Within r²SCAN+SOC, Rh4Ir5(001) surface in I4/mmm, no. 139 (5.7 Å slab) (remark: doubtful: it includes the strain energy of another functional's geometry) is found to have a surface energy γ of 2.9 J m-2.
Within PBEsol, the (11-20) surface of KLuO2 in P63/mmc (6.7 Å film) is found to have a surface energy γ of 1.1 J m-2.
The (001) surface of Sr2SnS3 in C2/c (4.0 Å film) was studied in HSE06, where its surface energy γ equals 0.5 J m-2.
PtCs3O4(100) surface in I4/mmm, no. 139 (13.5 Å slab) was studied in MACE-MPA-0 (machine-learned potential), where its surface energy γ equals 0.4 J m-2.
NiCo(11-20) surface in P-6m2, no. 187 (3.7 Å slab) was studied in BEEF-vdW, where its surface energy γ equals 2.4 J m-2.
Pt5Y4Ca(101) surface in P4/mmm, no. 123 (13.5 Å slab) was studied in PET-OMAD-S (machine-learned potential), where its surface energy γ equals 1.5 J m-2.
Within PBEsol, AlZnPd4Zr2(10-10) surface in P-3m1, no. 164 (3.7 Å slab) is found to have a surface energy γ of 2.2 J m-2.
Within LDA, the (10-10) surface of Zr2NiP2 in P63/mmc (6.5 Å film) (remark: doubtful: it includes the strain energy of another functional's geometry) is found to have a surface energy γ of 2.5 J m-2.